Simulation summary

According to PBEsol, CaMg7O2F12 (space group Pm, #6) has a mean distance from Mg to its 7 nearest neighbours of 2.138 Å and a mean distance from Ca to its 7 nearest neighbours of 2.295 Å.